PBEsol predicts that ordered MoP<sub>0.75</sub>As<sub>1.25</sub> [Cm] has a D(E) averaged from about 0.4 eV below to about 0.4 eV above E<sub>F</sub> of 0.336 states/eV per atom.
HSE06 predicts that ordered LiAl<sub>0.5</sub>Ga<sub>0.5</sub>Se<sub>2</sub> [C2] has a lattice parameter along the a axis of 8.300 angstrom, a b of 10.80 angstrom, a c-axis length of 5.872 angstrom, a ρ<sub>calc</sub> of 3.803 g cm⁻³, an average nearest-neighbor distance of 2.436 angstrom and an average distance between Ga and its 4 nearest neighbours of 2.417 angstrom.
AM05 predicts that Zn<sub>6</sub>CaSr<sub>5</sub> [Cmmm] has a calculated band gap E<sub>g</sub> of 0.00 eV.
PBEsol gives Ga<sub>2</sub>ZnPoTe<sub>3</sub> [Cm] a mixing energy relative to ZnGa<sub>2</sub>Po<sub>4</sub> and ZnGa<sub>2</sub>Te<sub>4</sub> in the Fmm2 structure of 0.653 meV/atom.
r2SCAN predicts that a neutral nitrogen interstitial (N<sub>i</sub>) in Ga<sub>7</sub>N<sub>2</sub>P<sub>3</sub>As<sub>2</sub> [P1] (28-atom host supercell) has a calculated electronic gap between occupied and empty levels of 0.158 eV.
PET-OMat-S (machine-learned potential) gives half-Heusler SnIrMn a Hill shear modulus of 21.16 GPa, a modulus of elasticity (Hill average) of 59.80 GPa, an elastic stiffness c11 of 143.2 GPa, an elastic stiffness c12 of 100.8 GPa, an elastic stiffness c44 of 21.13 GPa and a Poisson's ratio (Voigt–Reuss–Hill average) of 0.413.
PBEsol+DMFT gives ordered W<sub>0.5</sub>Mo<sub>0.5</sub>GeSi [P4/mmm] a maximum PM-phase persistent d-shell moment of 0.000 μ_B, an instantaneous d-shell moment (maximum over sites) of 1.698 μ_B and a quasiparticle mass enhancement of 1.033.
r2SCAN+D3(BJ) predicts that a neutral Zn vacancy in ZrTiZn4 [F-43m] (24-atom cell) has a D(E) averaged from about 0.4 eV below to about 0.4 eV above E<sub>F</sub> of 0.455 states/eV per atom, a spin polarization ratio near the Fermi energy of 5.78 % and a maximum spin magnetic moment on a single atom of 1.472 μ_B.
PBEsol gives the (100) surface of LaCoGe3 [I4mm] (4.3 Å film) a D(E) averaged from about 0.2 eV below to about 0.2 eV above E<sub>F</sub> of 0.974 states/eV per atom.
r2SCAN predicts that TaMo5W3 [Imm2] has a ρ<sub>calc</sub> of 13.97 g cm⁻³, an average nearest-neighbor distance of 2.727 angstrom, a lattice parameter along the a axis of 3.173 angstrom, a b of 9.529 angstrom, a c-axis length of 9.532 angstrom and an average distance between W and its 8 nearest neighbours of 2.749 angstrom.
PBEsol predicts that CdPb<sub>2</sub>SeTe<sub>2</sub> [Imm2] has a volume of 29.5 Å3/atom.
r2SCAN predicts that a neutral Y vacancy (15-fold site) in Y3AlN [Cmcm] (30-atom cell) has a D(E) averaged from about 0.4 eV below to about 0.4 eV above E<sub>F</sub> of 0.627 states/eV per atom.
HSE12 predicts that a (100) thin film of ordered Mg<sub>0.25</sub>Zn<sub>0.75</sub>O (about 11 Å thick, with copper in place of the outermost zinc) has a net spin moment of 0.15 μ_B/atom.
r2SCAN+D4 predicts that the (11-20) surface of Ga3AlPAs3 [P3m1] (7.9 Å film) has an ionization potential of 5.60 eV.
r2SCAN predicts that a (110) slab of ZnCuNiRh [F-43m] (6.1 Å thick) has a net spin moment of 0.19 μ_B/atom.
r2SCAN+SOC gives a (0001) slab of Pd<sub>3</sub>Np [P6<sub>3</sub>/mmc] (7.1 Å thick) (remark: doubtful: it includes the strain energy of another functional's geometry) a γ<sub>surf</sub> of 0.75 J/m².
HISS gives a (10-10) thin film of Al<sub>3</sub>PdY<sub>3</sub>Si<sub>2</sub> (ca. 12 Å thick, in the ordered crystal's own setting, outermost Y sites occupied by Gd) a calculated band gap E<sub>g</sub> of 0.00 eV.
PBEsol predicts that Sn<sub>2</sub>AgPd<sub>2</sub> [P-3m1] (remark: without LO-TO splitting) has a highest-frequency Γ mode without LO–TO splitting of 185 1/cm.
HSEsol predicts that the (100) surface of Ru2Rh3Pt4 [C2/m] (16.4 Å film) has a WF of 5.11 eV.
r2SCAN-L gives a chlorine atom occupying a sulfur lattice site (Cl<sub>S</sub>) (site 2 of 3) in CuLa<sub>3</sub>GeS<sub>7</sub> [P6<sub>3</sub>] (sublattice concentration 1/14) (remark: doubtful: it includes the strain energy of another functional's geometry) an energy of substitution of 0.70 eV.
BEEF-vdW gives Ca2PtCuAl4 [Pm] a calculated band gap E<sub>g</sub> of 0.00 eV.
PBEsol gives a (001) slab of Sn<sub>6</sub>Au<sub>2</sub>Mn [Immm] (14.3 Å thick) a γ<sub>surf</sub> of 0.54 J/m².
HSE06 predicts that La<sub>2</sub>AsTe [Pmmn] has a Debye temperature Θ<sub>D</sub> from the average sound velocity of 248.4 K.
PBEsol predicts that Ga<sub>2</sub>GeTe [I-42d] (remark: doubtful: the gap is so narrow that the bands may be inverted) has an electron effective mass of 0.02 mₑ.